| compound | symmetry | theory | ΔHf [eV per atom] | observed |
|---|---|---|---|---|
| Mg2MnWO6 | R3 | r2SCAN+U | -2.56 | - |
| CsCu2TaSe4 | Ama2 | DFT (r2SCAN) | -0.91 | - |
| LaGaTe2 | R-3m | DFT (r2SCAN) | -1.15 | - |
| HgIn4P4S | R3m | hybrid DFT (HSE06) | -0.33 | - |
| PrMgGa3 | Cmcm | DFT (r2SCAN) | -0.55 | - |
| As2Se3 | P2_1/c | HSE06+D3 | -0.12 | formation enthalpy -102.5 kJ/mol (monoclinic, 298.15 K) |
| defect chalcopyrite ZnIn2Te4 | - | hybrid DFT (HSE06) | -0.51 | - |
| SrCu2O2 | I4_1/amd | hybrid DFT (HSE06) | -1.44 | - |